We ran PBEsol ΔSCF on r2SCAN+rVV10 geometries on a surface O atom (bonded to H, and to C of the adsorbate; accepting an H bond from O, donating an H bond to O; 1.3 Å above the adsorbate-free surface's top heavy atom) beside reacted COF2 (turned into CHF2O2 (with OH from the slab, on Si)) on (101) surface of α-cristobalite SiO2 with a single-silanol density of 4.9 nm⁻² (at a coverage of 0.61/nm²) (remark: its lab check passed, but had no case like this; other products may be lower) and found that its O 1s binding energy (referenced to the vacuum level of the adsorbate-free surface, calibrated to one measured line) is 539.32 eV and its XPS chemical shift of O 1s from the substrate component is 1.38 eV.
We ran r2SCAN ΔSCF on r2SCAN+rVV10 geometries on a surface O atom (bonded to 2 Al, and to B of the adsorbate; 0.3 Å below the adsorbate-free surface's top heavy atom) beside intact adsorbed BCl3 on amorphous Al2O3 surface at a coverage of 7.2 F atoms per nm² (at a coverage of 0.90/nm²) (remark: its lab check passed, but had no case like this; one small patch, and a learned potential made the glass; the surface is metastable, as it has a lower form; partly dissociated, with a bond stretched by over 18%; at best metastable, as a reacted form is lower; a bond of the surface opens) and found that its O 1s binding energy (referenced to the vacuum level of the adsorbate-free surface, calibrated to one measured line) is 538.30 eV, its XPS chemical shift of O 1s from the substrate component is 0.58 eV, its initial-state O 1s chemical shift referenced to the substrate signal is 0.11 eV and its final-state (screening) contribution to the O 1s binding energy shift from the substrate line is 0.47 eV.
When a surface O atom (bonded to 3 Hf; 2.2 Å below the surface's top heavy atom; one of 6 alike) of hydroxylated (-111) facet of m-HfO2 bearing 2.3 terminal and 2.3 bridging OH groups plus 2.3 adsorbed H2O per nm² is calculated with HSE06 ΔSCF on r2SCAN+rVV10 geometries (remark: its lab check passed, but had no case like this), the oxygen 1s ionisation energy referred to the vacuum level and calibrated against one measured line is 534.27 eV and the XPS chemical shift of O 1s from the substrate component is -0.46 eV.